compound, system, method, remark, isotropic ¹⁷O hyperfine coupling [MHz], principal ¹⁷O hyperfine value (smallest in size) [MHz], principal ¹⁷O hyperfine value (middle in size) [MHz], principal ¹⁷O hyperfine value (largest in size) [MHz]
"a-InGaZnO₄ (low density, 4.75 g/cc)", "O atom (neighbours Ga at 1.91 Å (which has 4 O), Zn at 2.02 Å (4 O), In at 2.18 Å (4 O), In at 2.21 Å (5 O); 3.13 Å from the defect) at an O vacancy with one H 3.1 Å away (charge 0; as H on metal; the missing O was bonded to 1 In, 1 Ga and 1 Zn; the metals nearest to the vacant site are In at 1.7 Å, Zn at 2.2 Å, Zn at 3.2 Å, In at 3.4 Å and Ga at 3.4 Å)", DFT-r2SCAN, not checked against measurements; a learned potential made the glass; this form is never the stable one in HSE06, -63.5, -52.5, -52.9, -85.1